Simulation summary

Q: What does PBE0 give for the point defect In(Si) in chalcopyrite magnesium silicon diphosphide in I-42d (x_In = 25%)?
A: The calculated occupied-unoccupied gap is 0.000 eV.

Task: estimate the HSE06+D3(BJ) result for LiInTe2 in P3m1.
Answer: calculated minimum direct band gap 0.692 eV
Experimentally, LiInTe2 (chalcopyrite, I-42d) has a band gap of 1.46 eV.

Q: What does DFT (PBE) give for PbCdTe2 (10-10) in R-3m (5.2-Å-thick slab)?
A: The γ_surf is 0.20 J/m2.

Q: What does DFT (PBEsol) give for the point defect Cd(Zn)× (site 1 of 2) in MgCd3Zn2O6 in P3m1 (36-atom supercell, referenced to the pure elements) (remark: doubtful: it includes the strain energy of another functional's geometry)?
A: The energy of formation is 0.70 eV.

Task: estimate the DFT (PBE) result for PdNiSeTe (11-20) in P3m1 (7.9-Å-thick slab).
Answer: ⟨dNN⟩ 2.474 Å, extent of the slab's atomic coordinates along the surface normal 6.287 Å and smallest interatomic separation 2.338 Å

Q: What does RPBE give for NiRu3Si8 in Pm-3m (remark: doubtful)?
A: The density of electronic states g(E) within roughly 0.4 eV on either side of the Fermi level is 0.500 states/eV per atom.

Q: What does rev-vdW-DF2 give for WGeSi (1 1 0) in I4mm (9.2-Å-thick slab)?
A: The vacuum work function is 4.66 eV.

Q: What does DFT-LDA give for Cu2Ag4GaSn in Amm2?
A: The density of electronic states g(E) within roughly 0.4 eV on either side of the Fermi level is 0.299 states/eV per atom.

Q: What does r2SCAN meta-GGA give for CrW in Pm-3m (remark: doubtful)?
A: The calculated VBM–CBM gap is 0.00 eV.

Q: What does DFT-LDA give for SnPtS4 in P2/m?
A: The directionally averaged hole effective mass (harmonic mean) is 0.428 m₀.

Task: estimate the DFT (PBEsol) result for the point defect As(N) in Ti2CN in I41/amd (sublattice concentration 1/8) (remark: doubtful: it includes the strain energy of another functional's geometry).
Answer: energy of substitution 5.41 eV

Task: estimate the rVV10 result for a sheet of GeBi2Te4 in R-3m (2 layers).
Answer: electron band mass 0.10 m₀